Calculated properties

Formula  Symmetry  System  Theory  Remark  Result  experiment
Ti4Co7Al6  Im-3m  -  AM05  -  N(E) within ~0.4 eV of E_F 0.996 states/eV per atom; largest atomic spin magnetic moment 0.372 μ_B  -
GeBi2Ga2Te7  P-3m1  fixed GeBi2Sb2Te7 cell  rev-vdW-DF2  -  N(E) within ~0.4 eV of E_F 0.334 states/eV per atom  -
Nb2S5  Pbam  at 7.5 gigapascals  PBE  -  N(E) within ~0.4 eV of E_F 0.443 states/eV per atom  -
Mn5Si3  P63/mcm  -1% uniaxial strain along [11-20]  LDA  -  N(E) within ~0.4 eV of E_F 1.112 states/eV per atom; total energy per atom referenced to zero strain 1.545 meV atom⁻¹; uniaxial stress (+ tensile, − compressive) -4.409 GPa  -
Hf2ZrNbO8  Pmm2  -1.2% (010) biaxial strain  PBE  doubtful  N(E) within ~0.4 eV of E_F 0.260 states/eV per atom  -
WVSe4  P21/c  magnetic ordering: ferromagnetic  PBE  -  N(E) within ~0.4 eV of E_F 0.606 states/eV per atom; spin polarisation near the Fermi level 8.44 %; largest atomic spin magnetic moment 2.041 μ_B  -
IrNi3Si8  P4/mmm  -  TPSS  -  N(E) within ~0.4 eV of E_F 0.195 states/eV per atom  -
MnFePd  Cm  -  vdW-DF  -  N(E) within ~0.4 eV of E_F 1.212 states/eV per atom; largest atomic spin magnetic moment 2.875 μ_B  -
W3MoGe2Si6  C2/m  -  r2SCAN  -  N(E) within ~0.4 eV of E_F 0.130 states/eV per atom  -
MoVTi2Se8  P2/m  fixed MoVSn2Se8 cell  PBE  -  N(E) within ~0.4 eV of E_F 0.648 states/eV per atom; spin polarisation near the Fermi level 49.03 %; largest atomic spin magnetic moment 1.410 μ_B  -
Pt6Si5  P21/m  -  SCAN  -  N(E) within ~0.4 eV of E_F 0.159 states/eV per atom  -
Hf8C5  R-3m  -  PBEsol  doubtful: the average over energy may be far from the value at the Fermi level itself, and can even change the other way  N(E) within ~0.4 eV of E_F 0.393 states/eV per atom  -
Hf2TiVO8  P2  +2.4% axial strain along [010] at fixed cross-section  PBEsol  doubtful  N(E) within ~0.4 eV of E_F 0.279 states/eV per atom; spin polarisation near the Fermi level 97.62 %  -
Hf3NbO8  P-4m2  -1.6% (110) biaxial strain  PBE  doubtful: the average over energy may be far from the value at the Fermi level itself, and can even change the other way  N(E) within ~0.4 eV of E_F 0.261 states/eV per atom  -
CaAgCoAs2  I-4m2  -  AM05  -  N(E) within ~0.4 eV of E_F 0.735 states/eV per atom; largest atomic spin magnetic moment 1.111 μ_B  -
HfTi3Nb2N6  P3m1  -  r2SCAN+SOC  -  N(E) within ~0.4 eV of E_F 0.409 states/eV per atom  -
TaNbS4  P-3m1  -  optB88-vdW  doubtful  N(E) within ~0.4 eV of E_F 0.652 states/eV per atom  -
CaMn3V4O12  Im-3  -  LDA  -  N(E) within ~0.4 eV of E_F 0.556 states/eV per atom; spin polarisation near the Fermi level 29.71 %; largest atomic spin magnetic moment 3.637 μ_B  -
In6PAs2Sb3  Cm  -1% biaxial strain in the (100) plane  optB88-vdW  -  N(E) within ~0.4 eV of E_F 0.420 states/eV per atom  -
Ti2SSe3  P3m1  -  vdW-DF-C09  -  N(E) within ~0.4 eV of E_F 0.300 states/eV per atom  -
LuFe6Ge3Si3  P-6m2  AFM, alternating (0001) planes  AM05  -  N(E) within ~0.4 eV of E_F 0.755 states/eV per atom; largest atomic spin magnetic moment 1.364 μ_B  -
Hf3Nb2O10  I4/mmm  +1.2% (001) biaxial strain  r2SCAN  doubtful: the average over energy may be far from the value at the Fermi level itself, and can even change the other way  N(E) within ~0.4 eV of E_F 0.535 states/eV per atom  -
TaNbC2  P-6  -  r2SCAN  -  N(E) within ~0.4 eV of E_F 0.459 states/eV per atom  -
MnPt  P4/mmm  +3% biaxial strain in the (001) plane  PBE  doubtful: the run may have ended in a false, metastable or unconverged electronic or spin state  N(E) within ~0.4 eV of E_F 0.408 states/eV per atom; largest atomic spin magnetic moment 4.147 μ_B; total energy per atom referenced to zero strain 12.48 meV atom⁻¹; mean in-plane stress (negative in compression) 4.270 GPa  unstrained MnPt (tetragonal, P4/mmm): ordered moment = 4.3 μB (for Mn, 290 K)